First-principles data

substitutional F at the O site in a-InGaZnO with In:Ga:Zn = 3:1:1, EF = EC, with ½F₂ and ½O₂ as reference states by HISS (remark: a learned potential made the glass; not checked against measurements; some sites trap no further electrons) => site-to-site variation (standard deviation) of ΔHf for the defect with charge +1 0.40 eV
substitutional N at the O site in a-InGaZnO with In:Ga:Zn = 4:2:3, EF = EC, with ½N₂ and ½O₂ as reference states by DD-PBE0 (remark: a learned potential made the glass; not checked against measurements, and a related check on crystals missed) => site-to-site variation (standard deviation) of ΔHf for the defect with charge +1 0.31 eV, site-to-site variation (standard deviation) of ΔHf for the defect with charge -1 0.33 eV
V_O defect in amorphous In-Zn oxide, In/Zn = 1/5, Fermi level at the conduction band edge, relative to ½O₂ by DD-PBE0 (remark: a learned potential made the glass; not checked against measurements; some of its traps are shallow in r2SCAN, and may ionise in a larger cell) => site-to-site variation (standard deviation) of ΔHf for the defect with charge 0 0.22 eV
substitutional F at the O site in a-InGaZnO with In:Ga:Zn = 1:3:2, EF = EC, with ½F₂ and ½O₂ as reference states by HSE06 (relaxed in HSE06) (remark: a learned potential made the glass; not checked against measurements; some of its traps are shallow in r2SCAN, and may ionise in a larger cell) => site-to-site variation (standard deviation) of ΔHf for the defect with charge -1 0.47 eV
vacant O site in amorphous In–Ga–Zn oxide (In:Ga:Zn = 5:1:3), Fermi level at the conduction band edge, relative to ½O₂ by DD-PBE0 (remark: a learned potential made the glass; not checked against measurements; some of its traps are shallow in r2SCAN, and may ionise in a larger cell) => site-to-site variation (standard deviation) of ΔHf for the defect with charge 0 0.37 eV
an O vacancy holding two H in amorphous InGaZnO4 (cooled at 3 K/ps), Fermi level at the conduction band minimum, against ½O2 and ½H2 by HISS (remark: a learned potential made the glass; not checked against measurements) => site-to-site variation (standard deviation) of ΔHf for the defect with charge +2 0.49 eV, site-to-site variation (standard deviation) of ΔHf for the defect with charge 0 0.58 eV
O vacancy holding one H in amorphous In-Zn oxide (In:Zn = 1:2), EF = EC, with ½O₂ and ½H₂ as reference states by DD-PBE0 (remark: a learned potential made the glass; not checked against measurements; some of its traps are shallow in r2SCAN, and may ionise in a larger cell) => site-to-site variation (standard deviation) of ΔHf for the defect with charge -1 0.50 eV
substitutional N at the O site in a-InGaZnO with In:Ga:Zn = 1:1:2, EF = EC, with ½N₂ and ½O₂ as reference states by r2SCAN meta-GGA (remark: a learned potential made the glass; not checked against measurements, and a related check on crystals missed) => site-to-site variation (standard deviation) of ΔHf for the defect with charge +1 0.50 eV, site-to-site variation (standard deviation) of ΔHf for the defect with charge -1 0.27 eV
an O vacancy holding one H in amorphous In-Ga-Zn oxide (In:Ga:Zn = 1:3:6), Fermi level at the conduction band minimum, against ½O2 and ½H2 by HSE06 hybrid DFT (remark: a learned potential made the glass; not checked against measurements; some of its traps are shallow in r2SCAN, and may ionise in a larger cell) => site-to-site variation (standard deviation) of ΔHf for the defect with charge -1 0.34 eV
O vacancy holding one H in amorphous Ga-Zn oxide (Ga:Zn = 2:1), EF = EC, with ½O₂ and ½H₂ as reference states by HSE06 hybrid DFT (remark: a learned potential made the glass; not checked against measurements; some of its traps are shallow in r2SCAN, and may ionise in a larger cell) => site-to-site variation (standard deviation) of ΔHf for the defect with charge -1 0.46 eV
an O vacancy holding two H in amorphous In-Ga-Zn oxide (In:Ga:Zn = 4:1:1), Fermi level at the conduction band minimum, against ½O2 and ½H2 by HSE06 (relaxed in HSE06) (remark: a learned potential made the glass; not checked against measurements) => site-to-site variation (standard deviation) of ΔHf for the defect with charge +2 0.35 eV, site-to-site variation (standard deviation) of ΔHf for the defect with charge 0 0.41 eV
substitutional F at the O site in a-InGaZnO with In:Ga:Zn = 1:1:4, EF = EC, with ½F₂ and ½O₂ as reference states by r2SCAN meta-GGA (remark: a learned potential made the glass; not checked against measurements; some of its traps are shallow in r2SCAN, and may ionise in a larger cell) => site-to-site variation (standard deviation) of ΔHf for the defect with charge -1 0.46 eV
substitutional F at the O site in a-InGaZnO with In:Ga:Zn = 3:1:2, EF = EC, with ½F₂ and ½O₂ as reference states by HSE06 hybrid DFT (remark: a learned potential made the glass; not checked against measurements; some sites trap no further electrons) => site-to-site variation (standard deviation) of ΔHf for the defect with charge +1 0.37 eV
H_O (one H on an O site) in amorphous In-Ga-Zn oxide with In:Ga:Zn = 5:1:6, EF = EC, with ½O₂ and ½H₂ as reference states by HISS (remark: a learned potential made the glass; not checked against measurements) => site-to-site variation (standard deviation) of ΔHf for the defect with charge +1 0.33 eV
N on O's site in amorphous Ga-Zn oxide (Ga:Zn = 1:5), Fermi level at the conduction band minimum, against ½N2 and ½O2 by DD-PBE0 (remark: a learned potential made the glass; not checked against measurements, and a related check on crystals missed; a single hole may be bound too weakly) => site-to-site variation (standard deviation) of ΔHf for the defect with charge 0 0.18 eV
N on O's site in amorphous In-Ga-Zn oxide (In:Ga:Zn = 2:3:1), Fermi level at the conduction band minimum, against ½N2 and ½O2 by DD-PBE0 (remark: a learned potential made the glass; not checked against measurements, and a related check on crystals missed) => site-to-site variation (standard deviation) of ΔHf for the defect with charge +1 0.47 eV, site-to-site variation (standard deviation) of ΔHf for the defect with charge -1 0.17 eV
Cl_O defect in a-In-Zn-O (In/Zn = 1/1), EF = EC, with ½Cl₂ and ½O₂ as reference states by DD-PBE0 (remark: a learned potential made the glass; not checked against measurements; the sites that gave a value needn't be typical; some sites trap no further electrons; some of its traps are shallow in r2SCAN, and may ionise in a larger cell) => site-to-site variation (standard deviation) of ΔHf for the defect with charge -1 0.81 eV
a-Ga-Zn-O (Ga:Zn = 1:2) containing an H_i defect, Fermi level at the conduction band edge, relative to ½H₂ by r2SCAN meta-GGA (remark: a learned potential made the glass; not checked against measurements) => site-to-site variation (standard deviation) of ΔHf for the defect with charge +1 0.23 eV, σ(E_form) over sites (q = -1, hydride only at q = -1) 0.27 eV
one F atom replacing one O atom in a-In₂O₃, EF = EC, with ½F₂ and ½O₂ as reference states by HISS (remark: a learned potential made the glass; not checked against measurements; some sites trap no further electrons) => site-to-site variation (standard deviation) of ΔHf for the defect with charge +1 0.38 eV
a-In-Zn-O (In:Zn = 2:1) containing an Cl_i defect, Fermi level at the conduction band edge, relative to ½Cl₂ by r2SCAN meta-GGA (remark: a learned potential made the glass; not checked against measurements) => site-to-site variation (standard deviation) of ΔHf for the defect with charge -1 0.35 eV
a-In-Ga-O (In:Ga = 3:1) containing an O_i defect, Fermi level at the conduction band edge, relative to ½O₂ by HISS (remark: a learned potential made the glass; not checked against measurements, and a related check on crystals missed) => site-to-site variation (standard deviation) of ΔHf for the defect with charge 0 0.13 eV, site-to-site variation (standard deviation) of ΔHf for the defect with charge -2 0.37 eV
V_O defect in amorphous In-Zn oxide, In/Zn = 5/1, Fermi level at the conduction band edge, relative to ½O₂ by r2SCAN meta-GGA (remark: a learned potential made the glass; not checked against measurements) => site-to-site variation (standard deviation) of ΔHf for the defect with charge +2 0.63 eV
F on O's site in amorphous In-Ga oxide (In:Ga = 1:2), Fermi level at the conduction band minimum, against ½F2 and ½O2 by HISS (remark: a learned potential made the glass; not checked against measurements; some sites trap no further electrons; some of its traps are shallow in r2SCAN, and may ionise in a larger cell) => site-to-site variation (standard deviation) of ΔHf for the defect with charge -1 0.74 eV
amorphous Ga₂O₃ containing an Cl_i defect, Fermi level at the conduction band edge, relative to ½Cl₂ by HSE06 hybrid DFT (remark: a learned potential made the glass; not checked against measurements) => site-to-site variation (standard deviation) of ΔHf for the defect with charge -1 0.31 eV